When the gas-phase reaction Al(CH3CH(CH2)CH3)2(Me-amd) → Al(CH3CH(CH2)CH2)(Me-amd) + CH3CH(CH3)CH3 (Me-amd: N,N'-dimethylacetamidinate) is calculated with RPBE//PBE0-D3(BJ) (remark: the same calculation in ωB97M-V missed its lab check on main-group barriers), the ΔH‡ at 298 K for one step is 216.3 kJ/mol.